When the (0001) face of CaFe2Sb2(PO4)6 (space group No. 148) (outermost layer Fe, subsurface 3 O, from the bulk band edges) is calculated with r²SCAN+U, the E_vac − E_VBM is 8.47 eV.

We ran HSE06 hybrid DFT on the (101) face of CuScOSe (space group No. 129) (outermost layer Se, subsurface CuO, from the bulk band edges) and found that its E_vac − E_VBM is 6.02 eV.

We ran r2SCAN meta-GGA on the (100) face of double perovskite strontium aluminum tantalate (outermost layer Sr2O2, subsurface AlTaO4, from the bulk band edges) and found that its E_vac − E_VBM is 4.16 eV.

We ran r²SCAN+U on the (110) face of beta-lithium hexafluorotitanate(III) (outermost layer F (out of 4 F), subsurface Li, from the bulk band edges) and found that its E_vac − E_VBM is 4.87 eV.

We ran HSE06 hybrid DFT on the (010) surface of Sr3Al2N4 (space group Pnna) (ending in half a plane of SrAl over N, from the bulk band edges) and found that its E_vac − E_VBM is 2.07 eV.

When the (001) surface of sillimanite (Al2SiO5) (space group Pnma) (ending in AlSiO2 over 2 O, from the bulk band edges) is calculated with HSE06 hybrid DFT, the E_vac − E_VBM is 9.71 eV.

When the (0001) surface of MoTe2 (P63/mmc) is measured, the ionisation energy is 4.9 eV ((0001) face, photoemission). We ran HSE06 hybrid DFT on the (0001) face of 2H-molybdenum ditelluride (space group No. 194) (outermost layer Te, subsurface Mo, from the bulk band edges) and found that its E_vac − E_VBM is 5.07 eV.

We ran HSE06 hybrid DFT on the (10-14) face of Ca4MgSe5 (space group No. 166) (outermost layer Se (out of CaSe), subsurface Ca (out of CaSe), Se (out of CaSe), Ca (out of CaSe) and MgSe, from the bulk band edges) and found that its E_vac − E_VBM is 6.18 eV.